DFT results

## gaseous CrOBr3⁺, singlet, cation of: tribromooxochromium
r2SCAN-D4//ωB97X-D3(BJ) results
remark: a ground state's spin is unsure
singlet-to-triplet electronic energy change: 1.58 eV

## gaseous ZrCl(NH2)2⁻, singlet, anion of: diamidochlorozirconium
PBE0-D3(BJ)//ωB97X-D3(BJ) results
singlet-to-triplet electronic energy change: 0.25 eV

## gaseous Ta(O)H2⁺, singlet, cation of: dihydridooxotantalum
ωB97M-V//ωB97X-D3(BJ) results
singlet-to-triplet electronic energy change: 0.17 eV

## gaseous HfClBr2⁻, singlet, anion of: dibromochlorohafnium
ωB97M-V//ωB97X-D3(BJ) results
singlet-to-triplet electronic energy change: 0.42 eV

## gaseous Ir(PF3)⁻, singlet, anion of: (trifluorophosphine)iridium
r2SCAN-D4//ωB97X-D3(BJ) results
remark: a ground state's spin is unsure
singlet-to-triplet electronic energy change: 0.21 eV

## gaseous CHBr, name: bromomethylene
ωB97M-V//ωB97X-D3(BJ) results
remark: a ground state's spin is unsure
singlet-to-triplet electronic energy change: 0.26 eV

## gaseous Ta(NtBu)(NMe2), name: (tert-butylimido)(dimethylamido)tantalum
B2GP-PLYP-D3(BJ)//ωB97X-D3(BJ) results
singlet-to-triplet electronic energy change: 0.60 eV

## gaseous WO2I⁻, singlet, anion of: iododioxotungsten
ωB97M-V//ωB97X-D3(BJ) results
remark: spin-contaminated
singlet-to-triplet electronic energy change: 0.20 eV

## gaseous IrCl2(OH), name: dichloro(hydroxo)iridium
PBE0-D3(BJ)//ωB97X-D3(BJ) results
remark: a ground state's spin is unsure
singlet-to-triplet electronic energy change: 0.10 eV

## gaseous Ta(NMe2)2⁺, singlet, cation of: bis(dimethylamido)tantalum
ωB97M-V//ωB97X-D3(BJ) results
remark: a ground state's spin is unsure; spin-contaminated
singlet-to-triplet electronic energy change: 0.10 eV

## gaseous Mo(EtCp)(CO)2⁺, singlet, rearranged, cation of: dicarbonyl(ethylcyclopentadienyl)molybdenum
ωB97M-V//ωB97X-D3(BJ) results
remark: a ground state's spin is unsure
singlet-to-triplet electronic energy change: 0.02 eV

## gaseous IrO2Cl, name: chlorodioxoiridium
ωB97M-V//ωB97X-D3(BJ) results
singlet-to-triplet electronic energy change: 0.57 eV

## gaseous Mo(OMe)4, name: tetramethoxomolybdenum
PBE0-D3(BJ)//ωB97X-D3(BJ) results
remark: a ground state's spin is unsure
singlet-to-triplet electronic energy change: -0.09 eV

## gaseous AlMe2(AsH3)⁻, singlet, anion of: (arsine)dimethylaluminium
PBE0-D3(BJ)//ωB97X-D3(BJ) results
singlet-to-triplet electronic energy change: 0.32 eV

## gaseous PFCl⁻, singlet, anion of: chlorofluorophosphorus
r2SCAN-D4//ωB97X-D3(BJ) results
singlet-to-triplet electronic energy change: 0.22 eV

## gaseous IrO2I2⁻, singlet, anion of: diiododioxoiridium
r2SCAN-D4//ωB97X-D3(BJ) results
singlet-to-triplet electronic energy change: 0.64 eV